1. Dy2O3(110) with a Pb(110) overlayer: r2SCAN+rVV10 (remark: this method failed a lab check: work of separation) interface separation energy 0.676 J/m^2
2. MgTiO3(10-14) with an InTaO4(110) overlayer: r2SCAN+rVV10 interface separation energy 1.75 J/m^2, closest atomic contact across the interface 1.98 Å, interface dipole 0.385 eV
3. Fm-3m PbS(100) on Fm-3m MgO(100), fit 2: r2SCAN+rVV10 interface separation energy 0.465 J/m^2, closest atomic contact across the interface 2.75 Å, interface dipole 0.330 eV
4. Fm-3m Pt(110) on Pmmn Cu3Ge(001): r2SCAN+rVV10 interface separation energy 3.87 J/m^2, closest atomic contact across the interface 2.34 Å, ΔΦ (Pt relative to Cu3Ge) 0.752 eV
5. AgCoO2(10-10) with a Fe(110) overlayer: r2SCAN+rVV10 (remark: this method failed a lab check: work of separation) interface separation energy 2.73 J/m^2
6. YH2(111) with a Sb(0001) overlayer: r2SCAN+rVV10 interface separation energy 0.780 J/m^2, closest atomic contact across the interface 3.06 Å, ΔΦ (Sb relative to YH2) 1.19 eV
7. cubic TaN(100) with a Pt2Ge3(100) overlayer: r2SCAN+rVV10 interface separation energy 2.09 J/m^2, closest atomic contact across the interface 2.06 Å, ΔΦ (Pt2Ge3 relative to TaN) 1.59 eV
8. K2O(111) with a RbHoO2(10-14) overlayer, coincidence cell 2: r2SCAN+rVV10 interface separation energy 0.455 J/m^2, closest atomic contact across the interface 2.64 Å, interface dipole 0.502 eV
9. Fm-3m Ag(110) on Pnma PrScO3(001): r2SCAN+rVV10 (remark: this method failed a lab check: work of separation) interface separation energy 0.995 J/m^2
10. Fm-3m SrF2(110) on I-42d CuGaS2(101): r2SCAN+rVV10 interface separation energy 0.566 J/m^2, closest atomic contact across the interface 1.85 Å, interface dipole -1.94 eV
11. AgGaS2(101) with a TeO2(110) overlayer: r2SCAN+rVV10 interface separation energy 0.577 J/m^2, closest atomic contact across the interface 1.89 Å, interface dipole -0.960 eV
12. BAs(110) with a Ba2BiSbO6(11-20) overlayer: r2SCAN+rVV10 interface separation energy 2.13 J/m^2, closest atomic contact across the interface 1.38 Å, interface dipole -0.914 eV
13. Pt3Ge(112) with an Ir2P(110) overlayer: r2SCAN+rVV10 interface separation energy 3.49 J/m^2, closest atomic contact across the interface 2.39 Å, ΔΦ (Ir2P relative to Pt3Ge) 0.0410 eV
14. NdNbO4(010) with a Cu(111) overlayer: r2SCAN+rVV10 (remark: this method failed a lab check: work of separation) interface separation energy 0.848 J/m^2
15. PdS2(001) with a SrMoO4(001) overlayer: r2SCAN+rVV10 interface separation energy 0.458 J/m^2, closest atomic contact across the interface 2.77 Å, interface dipole -0.00415 eV
16. KPrS2(10-14) with a V2MoO8(010) overlayer: r2SCAN+rVV10 interface separation energy 0.563 J/m^2, closest atomic contact across the interface 2.32 Å
17. CaF2(110) with a SrTa2O6(001) overlayer, coincidence cell 2: r2SCAN+rVV10 interface separation energy 0.924 J/m^2, closest atomic contact across the interface 2.20 Å, interface dipole 0.951 eV
18. R-3m Sb(0001) on Pm-3m Ti3InN(111): r2SCAN+rVV10 interface separation energy 2.08 J/m^2, closest atomic contact across the interface 2.75 Å, ΔΦ (Sb relative to Ti3InN) -0.0221 eV
19. MgO(100) with a BaAgSb(10-10) overlayer: r2SCAN+rVV10 interface separation energy 0.385 J/m^2, closest atomic contact across the interface 2.42 Å, interface dipole 0.447 eV
20. Al(100) with a TbAs(100) overlayer: r2SCAN+rVV10 interface separation energy 1.12 J/m^2, closest atomic contact across the interface 2.54 Å, ΔΦ (TbAs relative to Al) -0.295 eV
21. GaSe(0001) [P63/mmc] with an YNbO4(22-1) overlayer: r2SCAN+rVV10 interface separation energy 0.324 J/m^2, closest atomic contact across the interface 2.83 Å, interface dipole 0.138 eV
22. Ti2InN(0001) with a bcc W(110) overlayer: r2SCAN+rVV10 interface separation energy 5.43 J/m^2, closest atomic contact across the interface 2.58 Å, ΔΦ (W relative to Ti2InN) 0.216 eV
23. CaF2(111) with a BaTe3(100) overlayer: r2SCAN+rVV10 interface separation energy 0.161 J/m^2, closest atomic contact across the interface 2.88 Å, interface dipole 0.0336 eV
24. P42/mnm MoO2(101) on Fm-3m Au(111): r2SCAN+rVV10 interface separation energy 1.29 J/m^2, closest atomic contact across the interface 2.59 Å
25. F-43m Li2AgSb(100) on F-43m InSb(100), fit 2: r2SCAN+rVV10 interface separation energy 1.38 J/m^2, closest atomic contact across the interface 2.76 Å, interface dipole -0.809 eV
26. Hf3Te2(001) with an Ag3Sn(100) overlayer: r2SCAN+rVV10 interface separation energy 0.539 J/m^2, closest atomic contact across the interface 3.03 Å, ΔΦ (Ag3Sn relative to Hf3Te2) 0.432 eV
27. MnPd(110) with a Cu2GeTe3(101) overlayer: r2SCAN+rVV10 interface separation energy 1.59 J/m^2, closest atomic contact across the interface 2.70 Å, ΔΦ (Cu2GeTe3 relative to MnPd) 0.293 eV
28. InP(110) with a BaHCl(001) overlayer: r2SCAN+rVV10 interface separation energy 0.221 J/m^2, closest atomic contact across the interface 2.84 Å, interface dipole -0.273 eV
29. SrGa2Te4(110) with an Ag2MoO4(111) overlayer, coincidence cell 2: r2SCAN+rVV10 interface separation energy 1.29 J/m^2, closest atomic contact across the interface 1.92 Å, interface dipole 1.23 eV
30. F-43m ZnSe(111)B on P63mc CdBr2(0001) [4H polytype], fit 2: r2SCAN+rVV10 interface separation energy 0.323 J/m^2, closest atomic contact across the interface 2.54 Å, interface dipole 0.856 eV
31. I-42d ZnGeP2(100) on P63mc ZnO(11-20): r2SCAN+rVV10 interface separation energy 1.52 J/m^2, closest atomic contact across the interface 1.79 Å, interface dipole -0.655 eV
32. Im-3m W(111) on P4/mmm PdHg(110): r2SCAN+rVV10 interface separation energy 3.22 J/m^2, closest atomic contact across the interface 2.70 Å, ΔΦ (W relative to PdHg) -0.214 eV